TiP-type molybdenum monocarbide, at 4 GPa by HSE (remark: without LO-TO splitting) => top optical phonon 738 cm-1
monoclinic PbSe6Sn5 (space group C2/m, no. 12), [001], [010] shear strain component = +3.6% by GGA-PBEsol (remark: without LO-TO splitting) => top optical phonon 147 cm-1
Li2CdSiSe4 (space group I-4), -2.4% uniaxial strain along [100] by GGA-PBEsol (remark: without LO-TO splitting) => top optical phonon 408 cm-1
orthorhombic Br4Ca2Cl2KNa (space group Amm2, no. 38) by r²SCAN (remark: without LO-TO splitting) => top optical phonon 237 cm-1
WC-type tantalum(III) nitride, +1.5% (10-10) biaxial strain by GGA-PBEsol (remark: without LO-TO splitting) => top optical phonon 522 cm-1
trigonal O8RbS2Sc (space group P-3m1, no. 164) by GGA-PBEsol (remark: without LO-TO splitting) => top optical phonon 1243 cm-1
Hf3S2SeTe3 (space group R3) by r2SCAN+rVV10 (remark: without LO-TO splitting) => top optical phonon 278 cm-1
triclinic AsBrCl2 (space group P1, no. 1), at 8 GPa by r2SCAN+D3(BJ) (remark: without LO-TO splitting) => top optical phonon 352 cm-1